First-principles data

Task: estimate the r²SCAN result for K₈CaSc₆GeS₁₆(201̄) surface [P2/m] (remark: may be polar).
Answer: surface energy 0.40 J/m²

Task: estimate the r²SCAN result for beta-dicalcium silicate(100) surface.
Answer: surface energy 0.89 J/m²

Q: What does r²SCAN give for the (010) surface of Cs3Au3Bi2 [Cmce]?
A: The surface energy is 0.15 J/m².

Task: estimate the PBEsol result for MoMn(100) surface [Fd3̄m].
Answer: surface energy 3.07 J/m²

Task: estimate the r²SCAN result for the (114) surface of MgCo2Ge2 [I4/mmm] (no spin).
Answer: surface energy 1.23 J/m²

Task: estimate the r²SCAN result for Hf₂Nb₂Mn₆GaAl(022̄1) surface [R3m].
Answer: surface energy 2.19 J/m²

Task: estimate the r²SCAN result for ScTi₂N(021) surface [Cmmm].
Answer: surface energy 1.93 J/m²

Task: estimate the r²SCAN result for Ba₄Mn₃O₁₀(010) surface [Cmce].
Answer: surface energy 0.71 J/m²

Task: estimate the r²SCAN result for the (101) surface of FeCo2Ga4 [P4/mmm].
Answer: surface energy 1.54 J/m²

Task: estimate the r²SCAN result for Ca₄IrAlSi₂(110) surface [I4/mcm].
Answer: surface energy 0.89 J/m²

Task: estimate the PBEsol result for Zr₃O(202̄3) surface [P6₂22].
Answer: surface energy 1.95 J/m²

Q: What does r2SCAN+rVV10 give for Sc₂CrCo₃(101̄2) surface [P6₃/mmc]?
A: The surface energy is 2.11 J/m².

Q: What does r²SCAN give for RbLu(NO₃)₄(001) surface [P4̄2₁c]?
A: The surface energy is 0.09 J/m².

Q: What does r²SCAN give for antifluorite beryllium carbide(111) surface?
A: The surface energy is 1.52 J/m².

Task: estimate the r2SCAN+rVV10 result for Ca₂SnS₄(010) surface [Pbam].
Answer: surface energy 0.72 J/m²

Task: estimate the r²SCAN result for Mn₂Al₅(310) surface [P4/mbm] (remark: perhaps lowered by a distortion).
Answer: surface energy 1.39 J/m²

Task: estimate the r2SCAN+rVV10 result for the (010) surface of MnAlO3(OH) [Pm].
Answer: surface energy 2.42 J/m²

Q: What does r²SCAN give for the (001) facet of Sr-gehlenite (Sr₂Al₂SiO₇) [P4̄2₁m]?
A: The surface energy is 1.30 J/m².

Task: estimate the r²SCAN result for MoFe₂B₄(141) surface [Immm].
Answer: surface energy 2.30 J/m²

Q: What does r2SCAN+rVV10 give for Cr₂SeSI₂(001) surface [P2₁/m]?
A: The surface energy is 0.13 J/m².

Q: What does r2SCAN+rVV10 give for Na₂Sn₂Se₃(111̄) surface [Cc]?
A: The surface energy is 0.36 J/m².

Task: estimate the r2SCAN+rVV10 result for Pb₂PoS(101̄7) surface [R3̄m].
Answer: surface energy 0.43 J/m²

Task: estimate the r²SCAN result for BaMn₂P₂(001) surface [I4/mmm].
Answer: surface energy 0.70 J/m²

Q: What does r2SCAN+rVV10 give for TlH₃Br₄(101̄4) surface [R3̄c]?
A: The surface energy is 0.15 J/m².

Task: estimate the r²SCAN result for Ti₃CrCo₆Si₂(0001) surface [P3m1].
Answer: surface energy 2.30 J/m²

Q: What does r²SCAN give for the (2-1-13) surface of MgOs2O6 [R3] (remark: may be polar)?
A: The surface energy is 1.42 J/m².

Task: estimate the r²SCAN result for the (113) surface of Co2Al2Si [P-4c2] (no spin).
Answer: surface energy 1.91 J/m²

Q: What does r2SCAN+rVV10 give for In₁₃P₁₁S₃(101̄0) surface [P3]?
A: The surface energy is 0.73 J/m².

Task: estimate the r²SCAN result for LiBa₃RuNb₄O₁₅(012) surface [Pmc2₁].
Answer: surface energy 0.99 J/m²

Task: estimate the r2SCAN+rVV10 result for SbC₂N₂F₅(110) surface [Cmcm].
Answer: surface energy 0.16 J/m²

Q: What does r²SCAN give for Mn₃CoGe₂(112̄0) surface [P6̄m2]?
A: The surface energy is 1.21 J/m².

Task: estimate the r²SCAN result for C1b MnNiSb(311) surface.
Answer: surface energy 1.50 J/m²